Calculated properties

Formula	Symmetry	System	Method	Remark	Result
lead monoxide	No. 186	Sb-for-Pb substitution (site 2 of 2), 1 out of 16	MACE-MPA-0 (machine-learned potential)	doubtful: it includes the strain energy of another functional's geometry	substitution energy 0.07 eV
PdRhBaSb2(100) surface	No. 129	film 9.4 angstroms in thickness	r2SCAN+D3(BJ)+SOC	doubtful: it includes the strain energy of another functional's geometry	surface energy 0.98 J/m2
In4TeS3	No. 42	-	HSE06	-	mean distance from S to its 2 nearest neighbours 2.493 Å
Hf2SrBa3Se8	No. 6	-	GW (G0W0 from PBE)	-	calculated band gap 3.24 eV